h-BN [P63/mmc], Al on B's site, at the measured lattice, charge -1, spin 1/2, about Cs symmetry, nucleus: B with 3 N at 1.49 to 1.50 Å, with the most spin
functional: r2SCAN on HSE06 geometries
remark: this charge is never the stable one
CQ(¹¹B): 1.41 MHz
Voronoi spin population of the atom: 0.330 electrons